Calculated properties

P6_3/mmc technetium(10-11)/F-43m lithium zinc nitride (110)
functional: r2SCAN+rVV10 with HSE06 band edges
remark: this method failed a lab check: a barrier's change between two metals on one substrate
n-type barrier height: 0.311 eV
p-type barrier height: 1.59 eV